Calculated properties

- methylated amorphous SiO2 (a model of SiOCH), with 2.8 Si-CH3 and 1.4 OH per nm², reaction OH* + MeSO3H → O3SMe* + H2O (MeSO3H = methanesulfonic acid), 1.45 nm² cell: r2SCAN+rVV10 (remark: one patch of a glass that a learned potential made; the saddle covers only part of the step; the slab may have a lower form) H-O distance at the transition state (a bond that the reaction forms) 0.97 Å, Si-O distance at the transition state (a bond that the reaction forms) 1.69 Å, O-H distance at the transition state (a bond that the reaction breaks) 1.83 Å, Si-O distance at the transition state (a bond that the reaction breaks) 2.32 Å, lower bound on the transition state's imaginary frequency 135 cm-1, zero-point correction to the transition-state energy (relative to the separated reactants) 0.06 eV